HSE06-D3(BJ)//r2SCAN+rVV10 with a CCSD(T) cluster correction predicts that the etch step (*O)3SiF + CF2(g) → (*O)2SiF-CF2-*O (CF2 inserting into the Si-O back bond) on amorphous SiO₂ surface with 4.1 fluorine atoms per square nanometer (at a site with one Si that starts bonded to F at 1.56, O at 1.61, O at 1.62 and O at 1.64 Å, whose 1.62 Å bond breaks, 1.45 nm² cell) (remark: r2SCAN+rVV10 missed its lab check on barriers; one patch of a glass that a learned potential made; one site of one small amorphous model; the surface is metastable, as it has a lower form) has an E_a (from the adsorbed state) of 0.99 eV, a transition state energy E_TS referenced to the free reactants of 0.73 eV, a reverse barrier height of 1.82 eV and an overall activation energy (maximum energy increase from any state to any subsequent state) of 0.99 eV.